Simulation summary

compound & space group & case & theory & remark & mean electron mass [electron masses] \\
\hline
monoclinic ZrPtS$_4$ & P2/m & +1% (100) biaxial strain & r²SCAN+D3(BJ) & - & 0.46 \\
ScLiHfSe4 & Imma & - & r2SCAN & - & 0.43 \\
Ti2RuNiSb2 & I-42d & - & PBEsol & - & 0.97 \\
trigonal AuAgF$_6$ & P312 & - & PBEsol & - & 1.17 \\
orthorhombic LiTaO$_3$ & Cmmm & - & PBEsol & - & 0.50 \\
tetragonal AgAl$_3$In$_2$Se$_8$ & P-4 & - & r2SCAN & - & 0.21 \\
orthorhombic KTl$_3$I$_4$ & Cmmm & - & r²SCAN-L & doubtful & 0.36 \\
rhombohedral NaYbO$_2$ & R-3m & - & PBEsol & - & 0.38 \\
cubic Zr$_3$TiO$_8$ & P-43m & - & r2SCAN & doubtful & 2.79 \\
montroydite (HgO) & Pnma & -2.4% uniaxial strain parallel to [010] & LDA & - & 1.12 \\
orthorhombic MgZn$_2$HgSe$_4$ & Aem2 & - & r2SCAN & - & 0.12 \\
trigonal TlNO$_2$ & P3$_1$21 & -2.4% (0001) biaxial strain & PBEsol & - & 0.89 \\
tetragonal CaPb$_2$S$_3$ & I4/mmm & - & LDA & - & 0.28 \\
tetragonal K$_4$WO$_5$ & I4 & - & PBEsol & - & 0.72 \\
H3PSe4 & Cm & - & GLLB-SC & doubtful & 1.35 \\
monoclinic Mg$_2$Mn$_2$S$_3$Se & Cm & under uniaxial strain of +3% in the [001] direction, other dimensions fixed & r2SCAN & - & 1.42 \\
rhombohedral Sr$_2$SiGeH$_{12}$ & R-3m & +1.2% (0001) biaxial strain & SOGGA & - & 0.29 \\
tetragonal Cs$_4$RbAuO$_2$Se & P4/mmm & - & HSE06 & doubtful & 0.59 \\
Cd5OTe4 & I-4m2 & at 1 GPa & PBEsol & - & 0.05 \\
trigonal TlGeSbBr$_6$ & P312 & - & SCAN+rVV10 & - & 0.51 \\
orthorhombic GeSiCSn & I2$_1$2$_1$2$_1$ & +1% uniaxial strain parallel to [010] & PBEsol & - & 0.32 \\
CdP2 & Pna21 & - & GLLB-SC & - & 0.54 \\
NaLa2TaO6 & P21/c & +1.6% biaxial strain in the (100) plane & PBEsol & doubtful & 1.42 \\
O1-NiO$_2$ & P-3m1 & - & optB86b-vdW & doubtful: it relaxed to a cell whose proportions differ from the given one's by over 8% & 0.76 \\